Simulation summary

Calculations on MgHfPtZn (#216) (under biaxial strain of +0.75% in the (001) plane) with HSE yield a lowest optical phonon at the zone centre (negative if imaginary) of 90.50 cm⁻¹.

Calculations on ScCo$_2$Sn (#225) (under biaxial strain of +3% in the (001) plane) with GGA-PBEsol yield a net magnetic moment of 0.3 μB/atom. Measurements on unstrained ScCo2Sn (Fm-3m) find a saturation moment per atom of 0.255 μB (at 4.2 or 5 K).

Calculations on Ta$_2$CrTiMn$_2$ (#12) with BLYP yield a net magnetic moment of 0.2 μB/atom.

With MACE-MPA-0 (machine-learned potential), we obtain for Pb$_3$PtS$_7$Te (#160) an elastic constant C11 of 39.52 GPa, an elastic constant C12 of 21.11 GPa, an elastic constant C13 of 12.44 GPa, an elastic constant C33 of 15.74 GPa and an elastic constant C44 of -1.06 GPa.

Calculations on TiNbTaC$_3$ (#44) with mBEEF (remark: doubtful: it includes the strain energy of another functional's geometry) yield a formation energy of -0.7 eV/atom.

Calculations on TaRuNiCu (#47) (under biaxial strain of -2.4% in the (001) plane) with r²SCAN yield a density of states within about 0.2 eV of the Fermi level of 0.166 states/eV per atom, a mean Fermi velocity of 4.457 10⁵ m/s, an energy relative to the unstrained cell of 22.00 meV/atom and a mean in-plane stress, positive in tension of -11.64 GPa.

With rigid-ion Morse (force field), we obtain for SnSiO$_4$ (#17) a volume of 22 Å³/atom.

With HSE, we obtain for Zn7S3Te4 (Imm2) (+4.5% shear strain between [001] and [100]) (remark: without LO-TO splitting) a highest zone-center phonon frequency of 320 cm-1.